Computed values

r2SCAN ΔSCF on r2SCAN+rVV10 geometries gives a surface O atom (bonded to 3 Al, and to Al of the adsorbate; 1.2 Å below the adsorbate-free surface's top heavy atom) beside reacted AlMe3 (split into C2H6Al (on Al and O) and CH3 (on Al)) on hydroxylated α-Al2O3(1-102), with 4.1 terminal OH and 4.1 bridging OH per nm² (coverage 0.82 per nm²) (remark: its lab check passed, but had no case like this; other products may be lower) an EB(O 1s) (adsorbate-free surface E_vac = 0, calibrated to one experimental line) of 536.13 eV, an O 1s core-level shift with respect to the substrate line of 0.31 eV, an O 1s core-level shift excluding final-state screening, relative to the same line of the substrate of 0.39 eV and a final-state component of the O 1s CLS (referenced to the substrate line) of -0.08 eV.
RPBE ΔSCF on r2SCAN+rVV10 geometries predicts that an O atom (in C5MoO5; bonded to C; one of 5 alike) of reacted Mo(CO)6 (split into C5MoO5 (on Cu) and CO (on Cu)) on bare Cu(100) (coverage 0.99 per nm²) (remark: its lab check passed, but had no case like this; other products may be lower) has a binding energy of the O 1s photoemission line (zero at the Fermi level, calibrated using one measured line) of 532.08 eV.
r2SCAN ΔSCF on r2SCAN+rVV10 geometries gives a surface O atom (bonded to H and Ti, and to Ti of the adsorbate; donating an H bond to O; 0.1 Å above the adsorbate-free surface's top heavy atom) beside the adsorbed product of the step O-TiI3* + H2O → O-TiI2(OH)* + HI (earlier: TiI4 binds at O-H and loses I as HI) on hydroxylated anatase TiO2(001), with 4.7 terminal OH per nm² (coverage 0.78 per nm²) (remark: its lab check passed, but had no case like this; the real surface's full reconstruction is left out; the product may have lower forms) an EB(O 1s) (adsorbate-free surface E_vac = 0, calibrated to one experimental line) of 536.46 eV, an O 1s core-level shift with respect to the substrate line of 0.81 eV, an O 1s core-level shift excluding final-state screening, relative to the same line of the substrate of 0.00 eV and a final-state component of the O 1s CLS (referenced to the substrate line) of 0.81 eV.
r2SCAN ΔSCF predicts that an O atom (bonded to 3 Hf at 1.98 to 2.17 Å; 3.7 Å from the defect's centre; 4.4 Å into the monoclinic HfO2(010) from the electrode's outer plane) at C on O's site (1.3 Å outside the electrode's outer plane) in a stack of m-HfO2(010) clad between Pt(111) electrode layers (remark: atoms' shifts narrowly missed their lab check; one small model of the interface; atoms move off their sites; the oxide's binding energies are probably too high) has an O 1s CEBE (zero at EF, scale calibrated to one measured line) of 530.18 eV.
HSE06 ΔSCF on r2SCAN+rVV10 geometries predicts that a surface O atom (bonded to Hf, and to C of the adsorbate; 0.6 Å above the adsorbate-free surface's top heavy atom) beside intact adsorbed Mo(CO)6 on bare monoclinic HfO2(001) (coverage 0.95 per nm²) (remark: its lab check passed, but had no case like this; the surface is metastable, as it has a lower form; a bond of the surface opens) has an EB(O 1s) (adsorbate-free surface E_vac = 0, calibrated to one experimental line) of 537.25 eV and an O 1s core-level shift with respect to the substrate line of 1.20 eV.
r2SCAN ΔSCF on r2SCAN+rVV10 geometries gives a surface O atom (bonded to Si, and to Si of the adsorbate; 0.3 Å below the adsorbate-free surface's top heavy atom) beside the adsorbed product of the step O-SiH2Me* + O3 → O-SiHMe(OOOH)* (earlier: SiH3Me binds at O-H and loses H as H2) on α-cristobalite SiO2(101) with 4.9 single silanols per nm² (coverage 0.61 per nm²) (remark: its lab check passed, but had no case like this; the product may have lower forms) an EB(O 1s) (adsorbate-free surface E_vac = 0, calibrated to one experimental line) of 537.86 eV, an O 1s core-level shift with respect to the substrate line of -0.11 eV, an O 1s core-level shift excluding final-state screening, relative to the same line of the substrate of -0.06 eV and a final-state component of the O 1s CLS (referenced to the substrate line) of -0.05 eV.
PBEsol ΔSCF on r2SCAN+rVV10 geometries predicts that an O atom (bonded to H and O, and to In of the surface) of intact adsorbed H2O2 on bare InP(110) (coverage 0.68 per nm²) (remark: its lab check passed, but had no case like this; at best metastable, as a reacted form is lower; less sure, as electrons probably drifted into a level that the hole pulls down) has an EB(O 1s) (adsorbate-free surface E_vac = 0, calibrated to one experimental line) of 538.65 eV.
r2SCAN ΔSCF on r2SCAN+rVV10 geometries gives an O atom (in C11H10Co2O5; bonded to C, and to Ti of the surface; O-C 1.21 Å, O-surface Ti 2.08 Å) of the adsorbed product of the step CCTBA → CO* + C11H10Co2O5* (CCTBA dissociates at its Co-C bond) on bare TiN (100) substrate (adsorbed at a surface density of 0.86 × 10¹⁴ per cm²) (remark: its lab check passed, but had no case like this; the product may have lower forms) a binding energy of the O 1s photoemission line (zero at the Fermi level, calibrated using one measured line) of 532.39 eV.
r2SCAN ΔSCF on r2SCAN+rVV10 geometries predicts that a surface O atom (bonded to Mo of the adsorbate; accepting an H bond from O; 1.6 Å above the adsorbate-free surface's top heavy atom) beside reacted MoF6 (split into F5MoO (with O from the slab, on Ga) and F (on Ga)) on hydroxyl-terminated beta-Ga2O3 (010) surface carrying 5.8 OH/nm² at terminal sites and 5.8 OH/nm² at bridging sites (adsorbed at a surface density of 0.73 × 10¹⁴ per cm²) (remark: its lab check passed, but had no case like this; other products may be lower) has an EB(O 1s) (adsorbate-free surface E_vac = 0, calibrated to one experimental line) of 536.65 eV, an O 1s core-level shift with respect to the substrate line of 0.91 eV, an O 1s core-level shift excluding final-state screening, relative to the same line of the substrate of 0.86 eV and a final-state component of the O 1s CLS (referenced to the substrate line) of 0.05 eV.
HSE06 ΔSCF on r2SCAN+rVV10 geometries predicts that a surface O atom (bonded to H and 3 Zn; 0.1 Å below the adsorbate-free surface's top heavy atom) beside reacted acetylacetone (enol) (split into C5H7O2 (on Zn) and H (on O)) on bare wurtzite ZnO(10-10) (coverage 0.75 per nm²) (remark: other products may be lower) has an EB(O 1s) (adsorbate-free surface E_vac = 0, calibrated to one experimental line) of 537.50 eV and an O 1s core-level shift with respect to the substrate line of 2.13 eV.
PBEsol ΔSCF on r2SCAN+rVV10 geometries predicts that an O atom (bonded to C and Hf; accepting an H bond from O; one of 2 alike) of intact adsorbed Hf(OMe)4 on (-111)-oriented monoclinic ZrO2 after surface hydroxylation (4.5 × 10¹⁴ OH/cm² in bridging sites) (adsorbed at a surface density of 0.75 × 10¹⁴ per cm²) (remark: its lab check passed, but had no case like this; a bond of the surface opens) has an EB(O 1s) (adsorbate-free surface E_vac = 0, calibrated to one experimental line) of 535.82 eV and an O 1s core-level shift with respect to the substrate line of 0.99 eV.
PBEsol ΔSCF on r2SCAN+rVV10 geometries gives an O atom (in CO; bonded to C) of reacted CO (inserted into a surface Si-N bond) on F- and NH-terminated amorphous Si3N4 (4.3 and 4.3 per nm², respectively) (adsorbed at a surface density of 0.86 × 10¹⁴ per cm²) (remark: its lab check passed, but had no case like this; one small patch, and a learned potential made the glass; the surface is metastable, as it has a lower form; other products may be lower) an EB(O 1s) (adsorbate-free surface E_vac = 0, calibrated to one experimental line) of 536.00 eV.